{"compound": "Fe5SiB2", "space_group": "#140", "method": "r2SCAN meta-GGA", "atomic volume [A^3/atom]": 9.9}